First-principles data

1. hexagonal Zr₂Be₂I (space group P-6m2, No. 187), face: (0 0 1): PET-OMat, on slabs that it relaxed and DFT didn't average surface energy of the equilibrium crystal shape from slabs relaxed only with a machine-learning potential 0.64 J m-2, fraction of the equilibrium crystal shape covered by its dominant {hkl} family, from slabs relaxed only with a machine-learning potential 65 %, Wulff shape flatness (slabs relaxed with an MLIP only) 3.94, equilibrium morphology elongation from slabs optimized solely with a machine-learned force field 1, sphericity Ψ of the Wulff construction from MLIP-relaxed slabs without DFT relaxation 0.70, {001} area fraction of the Wulff shape (slabs relaxed by MLIP only) 65 %
2. hexagonal lanthanum oxide (space group P-3m1, No. 164), face: (0 0 1): PET-OMat, on slabs that it relaxed and DFT didn't average surface energy of the equilibrium crystal shape from slabs relaxed only with a machine-learning potential 0.62 J m-2, fraction of the equilibrium crystal shape covered by its dominant {hkl} family, from slabs relaxed only with a machine-learning potential 76 %, Wulff shape flatness (slabs relaxed with an MLIP only) 1.04, equilibrium morphology elongation from slabs optimized solely with a machine-learned force field 1, sphericity Ψ of the Wulff construction from MLIP-relaxed slabs without DFT relaxation 0.87, {001} area fraction of the Wulff shape (slabs relaxed by MLIP only) 15 %
3. trigonal EuMg₂Sb₂ (space group P-3m1, No. 164), face: (0 0 1): PET-OMat, on slabs that it relaxed and DFT didn't average surface energy of the equilibrium crystal shape from slabs relaxed only with a machine-learning potential 0.40 J m-2, fraction of the equilibrium crystal shape covered by its dominant {hkl} family, from slabs relaxed only with a machine-learning potential 91 %, Wulff shape flatness (slabs relaxed with an MLIP only) 1, equilibrium morphology elongation from slabs optimized solely with a machine-learned force field 1.11, sphericity Ψ of the Wulff construction from MLIP-relaxed slabs without DFT relaxation 0.83, {001} area fraction of the Wulff shape (slabs relaxed by MLIP only) 9 %
4. monoclinic ZnAlF₅ (space group C2/c, No. 15): PET-OMat, on slabs that it relaxed and DFT didn't average surface energy of the equilibrium crystal shape from slabs relaxed only with a machine-learning potential 0.53 J m-2, fraction of the equilibrium crystal shape covered by its dominant {hkl} family, from slabs relaxed only with a machine-learning potential 23 %, Wulff shape flatness (slabs relaxed with an MLIP only) 1.22, equilibrium morphology elongation from slabs optimized solely with a machine-learned force field 1.53, sphericity Ψ of the Wulff construction from MLIP-relaxed slabs without DFT relaxation 0.91